At the PBEsol level, intermetallic CoAu4Mg3 (I4/mmm, tetragonal) shows a density ρ of 11.76 g/cc, a mean NN distance of 2.729 Å, a lattice parameter along the a axis of 4.506 Å, a lattice constant c of 12.79 Å and a mean Co-site bond distance (CN = 8) of 2.716 Å.

At the r²SCAN level, SbAlF6 (R-3, rhombohedral) shows a density ρ of 4.092 g/cc, a mean NN distance of 1.860 Å, a lattice parameter along the a axis of 5.139 Å and a mean Sb-site bond distance (CN = 6) of 2.204 Å.